B1WC predicts that BeHg₂ZnSeTe₃ (Pm, No. 6) (remark: doubtful: it includes the strain energy of another functional's geometry) has a mixing enthalpy with respect to Pmm2 Hg₃ZnSeTe₃ and Pmm2 Be₃ZnSeTe₃ of 9.703 meV/atom.
DFT-PBEsol predicts that V₄Mo₃ intermetallic (R3̄m, No. 166) has a ΔEf of -0.12 eV/atom.
DFT-HSE06 gives Ti2Ta2NbRu5 (P4/mmm) (remark: doubtful: it includes the strain energy of another functional's geometry) a ΔEf of -0.70 eV/atom.
SevenNet-0 (machine-learned potential) gives the (100) surface of BaPtNiAl5 (Imm2) (10.3 Å film) a γ_surf of 0.83 J/m2.
DFT-r2SCAN gives Mg5Se2S2Te (Cm) (remark: doubtful) an electron band mass of 0.31 m₀.
r²SCAN+D3(BJ) predicts that a neutral Cd vacancy (site 5 of 5) in cadmium zinc sulfide (Cd₅ZnS₆) (Pm, No. 6) (24-atom cell) (remark: doubtful: the moment doesn't fit the electron count, so bands are partly filled on this k-mesh) has a total magnetization of the cell of 1.855 μB and a maximum site-projected spin moment of 0.349 μB.
rev-vdW-DF2 gives Pd₂AuGa₂ intermetallic (P4/mbm, No. 127) a DOS near EF (about ±0.4 eV) of 0.308 states/eV per atom.
DFT-HSE06 gives a (112̄0)-oriented Sc₄InC₂S surface (P6̄m2, No. 187) (6.7 Å film) a calculated band gap of 0.00 eV.
DFT-PBEsol gives Mo₄Pd₃Pt₅ intermetallic (C2, No. 5) a ΔEf of -0.31 eV/atom.
DFT-PBEsol predicts that the (100) surface of LaRuPdSi2 (I-4m2) (6.2 Å film) has a γ_surf of 1.81 J/m2.
r²SCAN+SOC gives the (100) face of hafnium rhodium silicide (HfRhSi) (Pnma, No. 62) (12.9 Å film) a WF of 3.01 eV.
Hartree-Fock gives Tl-site Zr in lead thallium osmium oxide (PbTl₂OsO₆) (R3̄, No. 148) (1 in 6) (remark: doubtful) a total magnetization of the cell of 1 μB and a maximum site-projected spin moment of 2.667 μB.